Simulation summary

1. YHf2Al4 in I4/mmm, +0.8% biaxial strain in the (001) plane: BEEF-vdW V/N 20.5 Å3/atom
2. FeCo2Ni in I-4m2, +1.6% biaxial strain in the (001) plane, other dimensions held: GGA-PBEsol total magnetic moment per atom 1.59 μB per atom